Simulation summary

At the r2SCAN level, tetragonal Y₅PdCu₄ in #123 shows an elastic stiffness constant C11 of 127 GPa, an elastic stiffness constant C12 of 54.1 GPa, an elastic stiffness constant C13 of 54.2 GPa, an elastic stiffness constant C33 of 127 GPa, an elastic stiffness constant C44 of 35.1 GPa and an elastic stiffness constant C66 of 36.3 GPa.
At the r2SCAN level, tetragonal Ni₂PtZn₄ in #139 shows a G of 56.7 GPa, a Young's modulus (Y) of 151 GPa, a Poisson's coefficient ν of 0.33, a density ρ of 9.77 g/cm^3, a bulk modulus (K) of 149 GPa and an elastic anisotropy index Aᵁ of 2.7.
At the r2SCAN level, Ca2AgGaF8 in Cmmm shows an Ag 4d orbital occupancy per atom of 9.9, a centroid of the occupied Ag 4d PDOS (E_VBM = 0) of -1.16 eV, a Ga 4s orbital occupancy per atom of 0.4, a centroid of the occupied Ga 4s PDOS (E_VBM = 0) of -7.82 eV, a Ga 4p orbital occupancy per atom of 0.5 and a centroid of the occupied Ga 4p PDOS (E_VBM = 0) of -5.96 eV.
According to r2SCAN, trigonal BiRhGeO₆ in #163 has a N_6s(EF) of Bi in states/(eV·Bi atom) of 0.018, a N_6p(EF) of Bi in states/(eV·Bi atom) of 0.022, a N_4d(EF) of Rh in states/(eV·Rh atom) of 0.66, a N_4s(EF) of Ge in states/(eV·Ge atom) of 0.004, a N_4p(EF) of Ge in states/(eV·Ge atom) of 0.013 and a N_2p(EF) of O in states/(eV·O atom) of 0.12.
At the r2SCAN level, FeGeOS in P212121 shows a hole mass along the a-axis of 1.2 mₑ, a mh* along c of 1.7 mₑ and an effective mass of holes in the b direction of 3.6 mₑ.
According to r2SCAN, orthorhombic Au₆Bi₅ in #65 has a real part of the dielectric constant at a wavelength of 633 nm of -14 and an absorptive part ε2 of the complex permittivity for 633 nm light of 26.
According to r2SCAN, CaCuGe in P63/mmc has a site-resolved magnetic moment (Ca) of 0.04 μ_B, a site-resolved magnetic moment (Cu) of 0.06 μ_B and a site-resolved magnetic moment (Ge) of 0.07 μ_B.
According to r2SCAN, orthorhombic Co₂Al in #63 has a NN Co–Co separation of 2.41 Å and a closest Co–Al contact distance of 2.45 Å.
At the r2SCAN level, rhombohedral Sc₂Co₃Cu in #166 shows a ρλ figure of merit along the worst transport axis of 14.3 ×10⁻¹⁶ Ω m² and a current spin polarisation P of 37 %.
At the r2SCAN level, monoclinic BaZr₂F₁₀ in #15 shows a r2SCAN band gap without spin-orbit coupling of 6.79 eV.
At the r²SCAN+rVV10 level, K2ThGeTe4 in P2/m shows an atomic volume of 35 Å³ per atom.
At the r²SCAN+U level, monoclinic K₂CoBr₂F₂ in #12 shows an abs(CQ) for Co of 98.2 MHz, a frequency of the uppermost Co NQR line of 20.8 MHz, a principal EFG component Vzz at the Br site of -10.6 ×10²¹ V/m², an EFG asymmetry parameter η at the Br site of 0.45, an abs(CQ) for Br of 79.0 MHz and a frequency of the uppermost Br NQR line of 40.8 MHz.